First-principles data

Calculations on intermetallic Sc4Ir5Ga in P4/mmm with r²SCAN yield a mean net atomic charge of Sc from Bader analysis of 1.63 e, a mean net atomic charge of Ir from Bader analysis of -1.46 e and a mean net atomic charge of Ga from Bader analysis of 0.75 e.
Calculations on intermetallic YScAgGa in F-43m with r²SCAN yield a mean net atomic charge of Y from Bader analysis of 1.57 e, a mean net atomic charge of Sc from Bader analysis of 1.48 e, a mean net atomic charge of Ag from Bader analysis of -1.39 e and a mean net atomic charge of Ga from Bader analysis of -1.66 e.
Calculations on Sr2Pd3AuAl4 in P-4m2 with r²SCAN yield a mean net atomic charge of Sr from Bader analysis of 1.40 e, a mean net atomic charge of Pd from Bader analysis of -2.15 e, a mean net atomic charge of Au from Bader analysis of -1.92 e and a mean net atomic charge of Al from Bader analysis of 1.40 e.
Calculations on intermetallic LaMg3Cu8 in R3m with r²SCAN yield a mean net atomic charge of La from Bader analysis of 1.20 e, a mean net atomic charge of Mg from Bader analysis of 1.52 e and a mean net atomic charge of Cu from Bader analysis of -0.72 e.
With r²SCAN, we obtain for palladium copper telluride (Pd3CuTe) in P21/m a mean net atomic charge of Pd from Bader analysis of -0.17 e, a mean net atomic charge of Cu from Bader analysis of 0.22 e and a mean net atomic charge of Te from Bader analysis of 0.29 e.
With r²SCAN, we obtain for intermetallic Mg14TiCu in P-6m2 a mean net atomic charge of Mg from Bader analysis of 0.55 e, a mean net atomic charge of Ti from Bader analysis of -4.85 e and a mean net atomic charge of Cu from Bader analysis of -2.52 e.
Calculations on ordered Zr0.5Ti2.5N2 in C2/m with r²SCAN yield a mean net atomic charge of Zr from Bader analysis of 1.94 e, a mean net atomic charge of Ti from Bader analysis of 1.17 e and a mean net atomic charge of N from Bader analysis of -1.95 e.
Calculations on PdPtIn2 in P4/mmm with r²SCAN yield a mean net atomic charge of Pd from Bader analysis of -0.56 e, a mean net atomic charge of Pt from Bader analysis of -0.99 e and a mean net atomic charge of In from Bader analysis of 0.78 e.
Calculations on iron palladium boride (Fe2Pd6B) in Fm-3m with r²SCAN yield a mean net atomic charge of Fe from Bader analysis of 0.82 e, a mean net atomic charge of Pd from Bader analysis of -0.34 e and a mean net atomic charge of B from Bader analysis of 0.40 e.
Calculations on barium chromium fluoride (BaCrF5) in P212121 with r2SCAN+U yield a mean net atomic charge of Ba from Bader analysis of 1.77 e, a mean net atomic charge of Cr from Bader analysis of 2.04 e and a mean net atomic charge of F from Bader analysis of -0.76 e.
Calculations on intermetallic MnRh5In4 in P4/mmm with r²SCAN yield a mean net atomic charge of Mn from Bader analysis of 0.84 e, a mean net atomic charge of Rh from Bader analysis of -0.72 e and a mean net atomic charge of In from Bader analysis of 0.68 e.
With r²SCAN, we obtain for FePd2Se2 in Ibam a mean net atomic charge of Fe from Bader analysis of 0.65 e, a mean net atomic charge of Pd from Bader analysis of 0.07 e and a mean net atomic charge of Se from Bader analysis of -0.40 e.
Calculations on intermetallic RhPt2Zn6 in C2/m with r²SCAN yield a mean net atomic charge of Rh from Bader analysis of -0.43 e, a mean net atomic charge of Pt from Bader analysis of -1.00 e and a mean net atomic charge of Zn from Bader analysis of 0.40 e.
With r²SCAN, we obtain for intermetallic TaW7 in R-3m a mean net atomic charge of Ta from Bader analysis of 0.75 e and a mean net atomic charge of W from Bader analysis of -0.11 e.
Calculations on intermetallic Ti2TaMo3 in Cmmm with r²SCAN yield a mean net atomic charge of Ti from Bader analysis of 1.12 e, a mean net atomic charge of Ta from Bader analysis of 0.40 e and a mean net atomic charge of Mo from Bader analysis of -0.88 e.
Calculations on AgSeS5 in P-1 with r2SCAN+rVV10 yield a mean net atomic charge of Ag from Bader analysis of 0.46 e, a mean net atomic charge of Se from Bader analysis of -0.10 e and a mean net atomic charge of S from Bader analysis of -0.07 e.